Within HSE, Ba2 Pd1 Sr3 (space group Immm, #71) (-2.4% biaxial strain in the (001) plane) is found to have a volume of 50.3 Å³/atom.

Within r²SCAN, ordered Hf₀.₅Zr₁.₅N (space group Amm2, #38) is found to have an energy of formation of -1.38 eV/atom.

S1 Sc2 (space group P4/nmm, #129) (+0.75% biaxial strain in the (100) plane) was studied in HSE, where its volume equals 20.5 Å³/atom.

Cs3RbCl4 (space group Cmmm) was studied in PET-OMat-S (machine-learned potential), where its lowest optical phonon at the zone centre (negative if imaginary) equals 32.33 cm⁻¹.

Within r²SCAN, TaCo2Ga (space group Fm-3m) is found to have a lowest optical phonon at the zone centre (negative if imaginary) of 187.3 cm⁻¹.

Within r²SCAN, Ir3 Mg1 Ti2 (space group P4/mmm, #123) (remark: without LO-TO splitting) is found to have a top optical phonon of 339 cm-1.

ordered Zn₀.₅Cd₀.₅Cl₂ (space group P222₁, #17) was studied in r²SCAN (remark: doubtful: two programs disagree under PBEsol), where its volume equals 28.0 Å³/atom.

Cl1 Cs2 F3 Pd1 (space group Amm2, #38) was studied in PET-MAD-S 1.6+D3(BJ) (machine-learned potential), where its energy of formation equals -2.23 eV/atom.

Within GGA-PBEsol, CrB-type VB is found to have a phonon-limited resistivity at 300 K of 9.0 μΩ cm. Measurements on it find a resistivity of 35 μΩ cm (approximate).

Within r²SCAN, Ge1 S1 Sn1 Te1 (space group Cm, #8) is found to have a volume of 27.1 Å³/atom.

Al3 As1 Ga1 P3 (space group Pm, #6) was studied in r²SCAN, where its lattice constant a equals 6.757 Å, its lattice constant b equals 3.903 Å, its lattice constant c equals 6.758 Å, its density equals 3.147 g/cm³, its mean distance to the nearest neighbour equals 2.377 Å and its β of the conventional cell equals 109.4 °.

Fr2NaGaCl5F (space group I4mm) was studied in r²SCANh, where its theoretical band gap equals 4.43 eV.

Within HSE06+D3, Hf1 S2 (space group R-3m, #166) (+1% uniaxial strain along [0001]) is found to have a lattice constant a of 3.617 Å, a lattice constant c of 18.60 Å, a density of 5.737 g/cm³, a mean distance to the nearest neighbour of 2.533 Å, a shortest distance from S to its first shell of neighbours of 2.533 Å and a longest distance from S to its first shell of neighbours of 2.533 Å. When unstrained Hf1 S2 (P-3m1) is measured, the density is 6.03 g/cm³.

Within LAK, Au1 Nb6 Rh1 (space group Pm-3, #200) is found to have a density of states within about 0.4 eV of the Fermi level of 0.935 states/eV per atom.

Al1 Bi1 La1 O6 Ru1 (space group R3, #146) was studied in GGA-PBEsol, where its volume equals 11.5 Å³/atom.

Within optB88-vdW, ordered MgSe₀.₄Te₀.₆ (space group I-4m2, #119) (+1.6% uniaxial strain along [001], other dimensions held) is found to have a theoretical band gap of 2.07 eV.